Crystal  Space group  System  Functional  Remark  Result  experimental value
SnHg3S4  I-42m  -  PET-OMat-S (machine-learned potential)  -  lowest optical phonon at the zone centre (negative if imaginary) 20.64 cm⁻¹  -
rhombohedral CoNi<sub>3</sub>Pt  R3m  -  PET-OMat-S (machine-learned potential)  -  formation energy 0.03 eV/atom  -
NbCo5  Cmmm  -  SCAN+rVV10  -  net magnetic moment 1.09 μB/atom  -
PdAgO2  C2/m  (100) surface, 5.7 Å film  WC  -  ionization energy 4.10 eV  -
Mn4GeS8  F-43m  (001) surface, 9.3 Å film  r2SCAN+rVV10  -  density of states within about 0.2 eV of the Fermi level 0.344 states/eV per atom; spin polarisation near the Fermi level 85.09 %; largest spin moment on one atom 3.819 μB  -
(001) orthorhombic In<sub>2</sub>LaRh surface  Cmcm  15.8 Å film  DFT (r2SCAN)  -  density of states within about 0.2 eV of the Fermi level 0.523 states/eV per atom  -
(100) triclinic MgO<sub>3</sub>Ti surface  P-1  5.0 Å film  HISS  -  calculated smallest direct gap 6.005 eV  bulk MgO3Ti (geikielite, R-3): band gap = 3.7 eV
tetragonal Mg<sub>2</sub>Pt<sub>9</sub>Y  P4/mmm  tin incorporated on the magnesium sublattice, 1 in 4  r2SCAN+SOC  doubtful: it includes the strain energy of another functional's geometry  substitution energy 0.77 eV  -
ScNi  Pm-3m  (110) surface, 8.8 Å film  DFT (r2SCAN)  -  mean distance to the nearest neighbour 2.590 Å; distance between the film's outermost nuclei 6.746 Å; shortest distance between two atoms 2.523 Å  -
monoclinic ordered SnS<sub>1.5</sub>Te<sub>0.5</sub>  C2/m  -  rVV10  doubtful: it relaxed to a cell whose proportions differ from the given one's by over 8%  formation energy -0.37 eV/atom  -
SrRhGe3  I4mm  -  DFT (LDA)  doubtful: it includes the strain energy of another functional's geometry  formation energy -0.64 eV/atom  -
orthorhombic Pb<sub>3</sub>S<sub>4</sub>SeSn<sub>2</sub>  Imm2  neutral lead self-interstitial, 30-atom cell  hybrid DFT (HSE06)  -  calculated widest gap near the Fermi level 0.265 eV; calculated gap between filled and empty levels 0.265 eV  -
Mg4In5Ga  -  (001) film, about 14 Å thick (on the ordered crystal's own axes), with Al for the outermost In  hybrid DFT (HSE06)  -  density of states within about 0.2 eV of the Fermi level 0.344 states/eV per atom  -
tetragonal GaMn<sub>2</sub>Zn  P4/mmm  tin incorporated on the gallium sublattice, 1 in 8  DFT (r2SCAN)  -  density of states within about 0.4 eV of the Fermi level 0.576 states/eV per atom; spin polarisation near the Fermi level -35.07 %; net spin moment of the cell 55.45 μB; largest spin moment on one atom 3.647 μB  -
antiperovskite Ca3SnO  Pm-3m  Lu substituting for Ca, 1 in 21  hybrid DFT (HSE06)  -  calculated gap between filled and empty levels 0.000 eV  -
Heusler Ni<sub>2</sub>SnTi  -  -  DFT (LDA)  -  density of states within about 0.4 eV of the Fermi level 0.679 states/eV per atom  -
monoclinic PtS<sub>6</sub>Ta<sub>2</sub>  C2/m  bromine incorporated on the sulfur sublattice (site 2 of 3), 1 in 18  r2SCAN+D3(BJ)  -  density of states within about 0.4 eV of the Fermi level 0.134 states/eV per atom  -
(110) cubic KNa<sub>2</sub>P surface  Fm-3m  5.1 Å film  DFT (PBEsol)  -  calculated smallest direct gap 0.156 eV  -
AuCuSn2  P-3m1  neutral Au vacancy (next to 2 Au and 6 Sn), 36-atom cell  HSE03  -  density of states within about 0.4 eV of the Fermi level 0.311 states/eV per atom  -
monoclinic ordered Ga<sub>0.4</sub>Al<sub>0.6</sub>As  C2  neutral aluminum vacancy (site 1 of 2), 40-atom cell, from the pure elements  DFT (PBEsol)  doubtful  formation energy 3.90 eV  -
cubic In<sub>2</sub>OY<sub>6</sub>  Fm-3m  -  DFT (LDA)  -  density of states within about 0.4 eV of the Fermi level 0.884 states/eV per atom  -
ScSH  P-6m2  (11-20) surface, 8.7 Å film  hybrid DFT (HSE06)  -  calculated smallest direct gap 2.420 eV  -
tetragonal Ca<sub>4</sub>O<sub>5</sub>Zn  I4  -  DFT (PBEsol)  without LO-TO splitting  highest zone-center phonon frequency 440 cm-1  -
tetragonal GaPt<sub>6</sub>Ti  P4/mmm  neutral platinum vacancy (next to 8 Pt and 4 Ti), 32-atom cell  HLE17  -  density of states within about 0.4 eV of the Fermi level 0.501 states/eV per atom  -